MACE-MPA-0 (machine-learned potential) run on MgSnO2 (magnesium tin oxide) (P4/nmm, no. 129) (remark: doubtful: it includes the strain energy of another functional's geometry) finished: heat of formation = -1.93 eV/atom
RPBE run on SnSi2CGe2 (Cm, no. 8) (remark: doubtful: it includes the strain energy of another functional's geometry) finished: heat of formation = 0.33 eV/atom